HISS predicts that Ge substituting for Sn in a sheet of Ac2SnAt2 (1 in 7) has an electron affinity of 3.86 eV. revTPSS gives a (11-20)-oriented surface of SrCaNCl in No. 160 (7.5 Å film) an electron affinity of 1.40 eV.